DFT results

According to DFT-PBEsol, tetragonal AsMgNaO$_4$ (I-4, No. 82) has an ε$_s$ of 5.1. At the DFT-r2SCAN level, tetragonal BaSe$_4$W (I4$_1$/amd, No. 141) ((001)-plane biaxial strain: -2%) (remark: doubtful) shows an ε$_s$ of 9.5. At the DFT-PBEsol level, beta-lutetium pyrosilicate (external pressure of 4 GPa) shows an ε$_s$ of 8.9. At the DFT-PBEsol level, SrZn2F6 (P-31m) (+2% uniaxial strain along [1-100], other dimensions held) shows an ε$_s$ of 7.9.